First-principles data

According to hybrid DFT (HSE06), SnGeCSi5 [#16] (+1.5% strain applied along the [001] axis) has a calculated electronic band gap of 0.00 eV. At the DFT (r2SCAN) level, Ru4Si3Ge [#146] (+1.2% strain applied along the [1-100] axis) shows a calculated electronic band gap of 0.20 eV. According to mBEEF, MgHf3N4 [#139] has a calculated electronic band gap of 0.00 eV. According to BEEF-vdW, Fe2Au5Si [#55] (remark: not the ground state) has a calculated electronic band gap of 0.00 eV. According to PBEsol+DMFT, MgVO3 [#63] (+2.4% biaxial strain parallel to (100)) has a calculated electronic band gap of 1.06 eV. According to hybrid DFT (HSE06), La6HfSc2 [#12] has a calculated electronic band gap of 0.00 eV. At the HSE06+D3 level, HgGaCl4 [#2] (under an applied pressure of 2 GPa) shows a calculated electronic band gap of 3.83 eV. According to DFT (r2SCAN), CoGaAl2 [Cmcm] has a calculated electronic band gap of 0.00 eV.